DFT results

formula & symmetry & case & theory & remark & result & experiment \\
\hline
fluorite-type zirconium dihydride & - & - & DFT (PBE) & - & theoretical energy band gap 0.00 eV & - \\
monoclinic Ta$_{3}$Te$_{2}$Se$_{4}$ & C2/m & - & vdW-DF-cx & - & crystal density 9.08 g/cc; N(E$_{F}$) 0.28 per eV per atom & - \\
Li3NbO4 & P63/mmc & - & DFT-LDA & - & total magnetic moment per atom 0.00 Bohr magnetons per atom & - \\
monoclinic LiVOF$_{3}$ & P2$_{1}$ & - & r2SCAN+U fit to orders, mean field & - & T$_{C}$^MFA (total-energy mapping) 170 K & - \\
tetragonal CaAl$_{2}$ThO$_{6}$ & I$\bar{4}$2m & - & r2SCAN meta-GGA & - & enthalpy of formation -3.55 eV per atom & - \\
Gd3InC & Pm-3m & - & r2SCAN meta-GGA & - & shear elastic modulus 59.6 GPa; elastic modulus (E) 142 GPa & - \\
rhombohedral SnSbSe$_{3}$ & R3m & - & r2SCAN+rVV10 & - & enthalpy of formation -0.32 eV per atom & - \\
orthorhombic KMnFeSe$_{2}$ & Pmn2$_{1}$ & - & r2SCAN meta-GGA & the magnetic order is undecided & maximum local magnetic moment 3.90 Bohr magnetons; μ$_{0M}$ 0.00 T & - \\
hexagonal MnNiP & P$\bar{6}$2m & - & r2SCAN meta-GGA & - & mean atomic volume 11.8 Å3/atom & - \\
orthorhombic Ti$_{2}$NiP$_{2}$ & Pmc2$_{1}$ & - & DFT (PBEsol) & - & mean atomic volume 13.7 Å3/atom & - \\
rhombohedral Cu$_{3}$Co$_{2}$ScO$_{8}$ & R$\bar{3}$m & - & r2SCAN meta-GGA & - & enthalpy of formation -1.38 eV per atom & - \\
Mn2N & P4/nmm & double counting: following, kelvin: 600 & PBEsol+DMFT at 600 K & - & smaller of the magnetic-ion shares of the valence and conduction band edge states in DMFT, taken as 0 when no gap exists or a wide band sets it 0.0 % & - \\
hexagonal MgV$_{2}$O$_{3}$ & P6$_{3}$/mcm & - & r2SCAN+U & - & enthalpy of formation -2.36 eV per atom & - \\
4H-cadmium iodide & - & - & optB86b-vdW & - & crystal density 5.66 g/cc & density 5.67 g/cm³ \\
Gd2B4C & Immm & - & r2SCAN meta-GGA & - & total magnetic moment per atom 0.00 Bohr magnetons per atom & - \\
monoclinic Li$_{3}$MnBr$_{2}$Cl$_{3}$ & Pm & - & r2SCAN+U & the magnetic order is undecided & maximum local magnetic moment 4.60 Bohr magnetons; μ$_{0M}$ 0.28 T; energetic preference for ferromagnetism over the lowest-lying alternative ordering 0.0 meV per magnetic atom & - \\
trigonal KSiBO$_{4}$ & P31c & - & the Wannier-Mott model (on r2SCAN's masses and permittivity) & - & Wannier–Mott exciton Rydberg energy Ry* 0.819 eV; exciton Bohr radius (Wannier-Mott model) 3.4 angstrom & - \\
Heusler Ru$_{2}$ZrSn & - & share: 10 & HSE06 with 10% exact exchange & - & HSE06 gap at a Fock exchange fraction of 10% 0.07 eV & - \\
orthorhombic CaLa$_{2}$Os & Pnma & - & r2SCAN meta-GGA & - & crystal density 6.87 g/cc; decomposition energy ΔE$_{d}$ (compound minus competing phases) 56 meV atom⁻¹; energy of cohesion 4.60 eV per atom; N(E$_{F}$) 0.80 per eV per atom & - \\
monoclinic Li$_{3}$AlMo$_{2}$O$_{6}$ & C2/m & - & r2SCAN+U & - & crystal density 4.87 g/cc & - \\
triclinic CuTiBr$_{6}$ & P$\bar{1}$ & - & r2SCAN+rVV10 & the magnetic order is undecided & total magnetic moment per atom 0.12 Bohr magnetons per atom & - \\
SrAlSiH & P3m1 & - & r2SCAN+rVV10 & - & enthalpy of formation -0.54 eV per atom & - \\
trigonal Lu$_{3}$Zr$_{3}$B$_{2}$S$_{4}$ & P$\bar{3}$m1 & non-spin-polarized & DFT (PBE) & - & shear elastic modulus 70 GPa; elastic modulus (E) 175 GPa & - \\
monoclinic RbAu$_{2}$TaSe$_{4}$ & P2 & - & r2SCAN meta-GGA & - & crystal density 6.35 g/cc; energy of cohesion 3.93 eV per atom & - \\
rhombohedral Cs$_{2}$Pd$_{3}$ZrF$_{12}$ & R$\bar{3}$m & - & r2SCAN meta-GGA & - & theoretical energy band gap 1.09 eV & - \\
trigonal Na$_{3}$Al$_{5}$O$_{9}$ & P$\bar{3}$m1 & - & r2SCAN meta-GGA & - & theoretical direct gap E$_{g}$^dir 4.75 eV & - \\
rhombohedral SrPdF$_{6}$ & R$\bar{3}$ & - & r2SCAN+rVV10 & - & crystal density 4.40 g/cc; decomposition energy ΔE$_{d}$ (compound minus competing phases) 58 meV atom⁻¹; energy of cohesion 4.03 eV per atom & - \\
cubic K$_{2}$CuFeF$_{6}$ & Fm$\bar{3}$m & - & HSE06 hybrid DFT & - & theoretical energy band gap 1.34 eV & - \\
monoclinic Y$_{2}$NbReN$_{6}$ & P2$_{1}$ & - & DD-r2SCANH with spin-orbit coupling & - & energy by which the lowest direct gap exceeds the band gap with the DD-r2SCANH functional 0.04 eV & - \\
tetragonal NiFeSe$_{2}$ & P4/nmm & - & r2SCAN meta-GGA & - & maximum local magnetic moment 3.04 Bohr magnetons; μ$_{0M}$ 0.00 T; modulus of the electron spin polarization P(E$_{F}$) 0.0 %; energetic preference for ferromagnetism over the lowest-lying alternative ordering -168.3 meV per magnetic atom & - \\
cubic Hf$_{2}$MnIn & Fm$\bar{3}$m & - & r2SCAN meta-GGA & - & total magnetic moment per atom 0.00 Bohr magnetons per atom & - \\
trigonal LiTlO & P3m1 & - & r2SCAN meta-GGA & - & total magnetic moment per atom 0.00 Bohr magnetons per atom & - \\